{"compound": "Tl₂Co₃ScF₁₂", "space_group": "C2/m, No. 12", "method": "r2SCAN+U", "minimum Co–F interatomic distance [Å]": 1.96, "minimum Sc–F interatomic distance [Å]": 2.01, "minimum Tl–F interatomic distance [Å]": 2.76}
{"compound": "Ba₉Ga₄", "space_group": "I4/m, No. 87", "method": "r2SCAN", "enthalpy of formation [eV atom⁻¹]": -0.29}